| crystal | system | theory | average distance between the defect N atom and 2 neighboring Zn atoms [angstrom] | average distance between the defect F atom and 3 neighboring Zn atoms [angstrom] |
|---|---|---|---|---|
| ZnO | N–F defect pair (NO–FO), Cs-symmetric defect, net charge +1 | RPBE at r2SCAN's lattice | 1.901 | 2.143 |